First-principles data

Task: estimate the r²SCAN+rVV10 result for the reaction O-SiH2(NEt2)* + N2H4 → O-SiH2(NHNH2)* + HNEt2 (co-reactant's ligand exchange; following O-H* + SiH2(NEt2)2 → O-SiH2(NEt2)* + HNEt2; the grafted Si is bonded to one O of the surface) on low-cristobalite SiO₂(101) carrying 4.9 single (Q³) SiOH groups per 100 Å² (1.63 nm² surface cell).
Answer: ZPE(TS) − ZPE(adsorbed reactants) -0.03 eV, zero-point energy correction to the transition-state energy relative to the separated reactants 0.07 eV, ZPE correction to the pre-reaction adsorption energy 0.10 eV and change in zero-point energy from isolated reactants to isolated products 0.06 eV

Task: estimate the optB88-vdW//rev-vdW-DF2 result for N₂H₄(ads) → NH₂NH(ads) + H(ads) on Ru(0001) at a CH₃ precoverage of 5.9 nm⁻² (1.02 nm² surface supercell) (remark: the same calculation in rev-vdW-DF2 missed its lab check on clean surfaces' barriers; any barrier to entering the layer is left out).
Answer: TS energy vs. gas-phase reactant -0.51 eV

Q: What does r²SCAN ΔSCF on r²SCAN+rVV10 geometries give for a surface Al atom (bonded to F and 3 N; 1.7 Å below the adsorbate-free surface's top heavy atom; one of 2 alike) beside reacted InMe3 (split into C2H6In (on Al and F) and CH3 (on Al)) on AlN(0001) surface with three F atoms per four surface Al atoms (at a coverage of 1.00/nm²) (remark: its lab check passed, but had no case like this; the slab has an unscreened polarization field; the slab's own field lowers the top's lines by roughly 0.55 eV against the substrate's; its calibration, in a metal, may not carry over; other products may be lower)?
A: The binding energy Eb of the aluminum 2p3/2 level with respect to the vacuum level of the surface without adsorbates (calibrated to one measured line) is 79.53 eV.

Q: What does LAK on r²SCAN geometries give for an O atom (bonded to 1 In, 1 Ga and 2 Zn; 2.33 Å from the defect) at interstitial H (charge -1; as H on metal; nearest metals In at 1.9 Å, Ga at 1.9 Å, Zn at 2.0 Å, Ga at 3.1 Å and Ga at 3.3 Å) in amorphous In-Ga-Zn oxide (In:Ga:Zn = 1:3:2) (remark: such values missed their lab check; a learned potential made the glass; usually not the lowest form at this charge)?
A: The ¹⁷O QCC (C_Q) is -1.24 MHz.

Q: What does harmonic transition-state theory on RPBE//rev-vdW-DF2 give for SiCl₄_ad → SiCl₃_ad + Cl_ad on the (010) facet of ScSi terminated by both Sc and Si (axis lengths c < a < b) (remark: it probably has a faster way to split; no saddle, as the path falls straight to the products; a reactant or product has no intact minimum)?
A: The log10 kb (s⁻¹ per site, unit coverages) at 300 °C is -16.0.

Q: What does r²SCAN+rVV10 give for AsH₃/aminated m-HfO₂(001) (3.8 μ-NH₂ and 3.8 μ-OH per nm²) (molecularly adsorbed at 0.95 per nm²) (remark: not checked against measurements; the surface is metastable, as it has a lower form)?
A: The Ead (negative values indicate attraction to the surface) is -0.45 eV.

Q: What does RPBE//rev-vdW-DF2 give for H₂O on Mo(110) with 3.6 preadsorbed PF₃ per nm² (1.12 nm² surface supercell) (remark: the same calculation in rev-vdW-DF2 missed its lab check on clean surfaces)?
A: The adsorption energy, with more negative values meaning stronger binding is -0.53 eV and the adsorption energy penalty vs. the clean surface (positive = weaker binding) is -0.24 eV.

Task: estimate the r²SCAN result for a regular Si-Si bond + N near the SiO₂/Si(001) interface (model 3) (1.6 angstroms inside the silicon from interface 1) (remark: one site in one model; shallow levels aren't counted; the defect moves or rebonds away from this site; its rebonding leaves an atom further out short of a bond).
Answer: stable charge state q for EF = EV (Si) 1 e and stable charge state at the Si CBM -1 e

Task: estimate the r²SCAN+rVV10 with HSE06 band edges result for the Mo interstitial in antimonselite (Sb₂Se₃) (remark: a lower state may be missing; less sure for a partly filled d or f shell; a charge may not be stable).
Answer: (+5/+4) transition level above the valence band 0.29 eV, (+5/+4) transition level below the conduction band 1.12 eV, (+4/+3) transition level above the valence band 0.33 eV, (+4/+3) transition level below the conduction band 1.08 eV, (-2/-3) triple acceptor level above the valence band 1.18 eV and (-2/-3) triple acceptor level below the conduction band 0.23 eV

Q: What does RPBE on r²SCAN geometries give for a substitutional Ta impurity at the Si site in cubic RuSi in Pm-3m, No. 221 (remark: not checked against measurements; may not be converged with the cell's size)?
A: The solution energy of Ta relative to bulk Ta and bulk Si is 0.88 eV.

Task: estimate the ωB97M-V/SMD//B3LYP-D4 result for the third transition state in the aqueous cleavage of the Si-O bond of SiF3-OTi(OH)3 (a cluster model of a silicate of Ti) by HF2⁻ (3 further explicit waters, etchant at 1 mol/L, associative path; at this point: 3 H transfers).
Answer: bond order (Wiberg) of the Si–O linkage to the departing fragment 0.51, IAO net charge q(Si) of the central atom 1.97 e and IAO atomic charge on the departing O atom -0.81 e

Task: estimate the DD-PBE0 on HSE06 geometries result for the Al–Be complex (Al_Ga–Be_Ga) in monoclinic Ga₂O₃ (charge +1, spin 1, on the Ga site with 4 O at a mean 1.84 Å and the Ga site with 6 O at a mean 2.00 Å, about C1 symmetry, nucleus: Ga with 6 O at 1.91 to 2.18 Å, 2.18 Å from the atom with the most spin).
Answer: ⁶⁹Ga quadrupole coupling constant 27.8 MHz and net spin within the atom's Voronoi cell -0.005 electrons